DFT results

At the r2SCAN meta-GGA level, Sr4Zn3 in R-3m, No. 166 shows a Zn 3d orbital occupancy per atom of 10 and a centroid of the occupied Zn 3d PDOS (EF = 0) of -7.22 eV.
At the r2SCAN meta-GGA level, La2CuAg2 in Amm2 shows a La 5d orbital occupancy per atom of 2.3, a centroid of the occupied La 5d PDOS (EF = 0) of -1.91 eV, a La 4f orbital occupancy per atom of 0.1, a centroid of the occupied La 4f PDOS (EF = 0) of -1.77 eV, a Cu 3d orbital occupancy per atom of 9.7 and a centroid of the occupied Cu 3d PDOS (EF = 0) of -3.08 eV.
According to r2SCAN+rVV10, Y7BBr12 in R-3, No. 148 has an Y 4d orbital occupancy per atom of 1.8, a centroid of the occupied Y 4d PDOS (EF = 0) of -3.37 eV, a B 2p orbital occupancy per atom of 2.7, a centroid of the occupied B 2p PDOS (EF = 0) of -1.79 eV, a Br 4p orbital occupancy per atom of 5.3 and a centroid of the occupied Br 4p PDOS (EF = 0) of -5.36 eV.
At the r2SCAN+rVV10 level, C7H4O3S in P2_1/c, No. 14 shows a C 2p orbital occupancy per atom of 2.6, a DOS-weighted average of E − E_VBM over occupied C 2p states of -5.56 eV, a H 1s orbital occupancy per atom of 0.6, a DOS-weighted average of E − E_VBM over occupied H 1s states of -6.67 eV, an O 2p orbital occupancy per atom of 4.5 and a DOS-weighted average of E − E_VBM over occupied O 2p states of -5.31 eV.
At the r2SCAN meta-GGA level, Sc5Fe2Te2 in Cmcm, No. 63 shows a Sc 3d orbital occupancy per atom of 1.9, a centroid of the occupied Sc 3d PDOS (EF = 0) of -1.69 eV, a Fe 3d orbital occupancy per atom of 6.9, a centroid of the occupied Fe 3d PDOS (EF = 0) of -2.15 eV, a Te 5s orbital occupancy per atom of 1.7 and a centroid of the occupied Te 5s PDOS (EF = 0) of -12.38 eV.
At the r2SCAN meta-GGA level, Li3CuCl6 in Cmc2_1, No. 36 shows a Cu 3d orbital occupancy per atom of 9.2, a DOS-weighted average of E − E_VBM over occupied Cu 3d states of -3.30 eV, a Cl 3p orbital occupancy per atom of 5.6 and a DOS-weighted average of E − E_VBM over occupied Cl 3p states of -1.80 eV.
At the r2SCAN+rVV10 level, Na2ScInBr6 in R3, No. 146 shows a Sc 3d orbital occupancy per atom of 1.5, an In 5s orbital occupancy per atom of 1.9, a DOS-weighted average of E − E_VBM over occupied In 5s states of -2.25 eV, an In 5p orbital occupancy per atom of 0.8, a Br 4p orbital occupancy per atom of 5.5 and a DOS-weighted average of E − E_VBM over occupied Br 4p states of -2.40 eV.
At the r2SCAN meta-GGA level, TaFeB2 in Pnma, No. 62 shows a Ta 5d orbital occupancy per atom of 3.9, a centroid of the occupied Ta 5d PDOS (EF = 0) of -3.88 eV, a Fe 3d orbital occupancy per atom of 6.7, a centroid of the occupied Fe 3d PDOS (EF = 0) of -2.92 eV, a B 2p orbital occupancy per atom of 2.7 and a centroid of the occupied B 2p PDOS (EF = 0) of -5.16 eV.